DFT results

Calculations on Y2Ni7 (R-3m) with r²SCAN (remark: metallic, and in good metals electrons carry most of the heat) yield a bulk over shear modulus of 2.34, a longitudinal sound speed of 5.48 km/s, a transverse sound speed of 2.86 km/s, a mean sound speed of 3.20 km/s, a Debye temperature of 397 K and a minimum lattice thermal conductivity of 1.1 W/(m K).

With r²SCAN, we obtain for orthorhombic Ag2Mg10Sr (#69) a mean Bader charge (Sr) of 1.26 e and a mean Bader charge (Ag) of -2.62 e.

With r²SCAN, we obtain for orthorhombic ordered Ba0.5Sr0.25Ca0.25 (#65) a resistivity times mean free path along worst axis of 402 ×10⁻¹⁶ Ω m².

Calculations on hexagonal AsBrHg3S4 (#186) with r²SCAN yield an electrons per atom (filled shells, Hg 5d) of 9.9, a band centre from the valence band top (filled shells, Hg 5d) of -6.12 eV, an electrons per atom (filled shells, As 4s) of 1.8, a band centre from the valence band top (filled shells, As 4s) of -10.13 eV, an electrons per atom (filled shells, As 4p) of 2.7 and an electrons per atom (filled shells, S 3p) of 4.7.